amorphous As2Se3, reaction As-As + HF → As-F + H-As of one molecule with one As-As bond, at one 2.55 Å bond picked for a low transition state, with the attacked As bonded to 2 Se and 1 As, and the leaving As to 2 Se and 1 As at angles of 101° and 103° to the bond, in the product | r2SCAN+rVV10 (remark: a learned potential made the glass) | distance between the attacked and leaving As atoms 4.20 angstrom | distance from the molecule-derived F to the attacked As site 1.79 angstrom | F–H distance (F from the molecule, H the transferred atom) 2.53 angstrom | internuclear distance r from the migrating H to the leaving-group As 1.53 angstrom